- InGa6As7 in R3m, under an applied pressure of 4 GPa: PBEsol volume strain εV -5.194 %
- Li2IrFeO4 in R-3m, under an applied pressure of 3 GPa: PBE (remark: doubtful: the run may have ended in a false, metastable or unconverged electronic or spin state) volume strain εV -2.216 %
- W2Sn2S3Se5 in P3m1, under an applied pressure of 8 GPa: PBE+D3(BJ) volume strain εV -11.04 %
- tetragonal germanium(IV) oxide, under an applied pressure of 9 GPa: PBEsol volume strain εV -3.560 %
- Ru2PtAg in P3m1, under an applied pressure of 12 GPa: r²SCAN volume strain εV -4.489 %
- MgZnSn2O6 in R3, under an applied pressure of 2 GPa: PBEsol volume strain εV -1.245 %
- ordered CuS0.5Se0.5 in P-6m2, under an applied pressure of 3 GPa: PBE volume strain εV -3.809 %
- CsLuMn2O6 in P-6m2, under an applied pressure of 1.5 GPa: PBE volume strain εV -1.729 %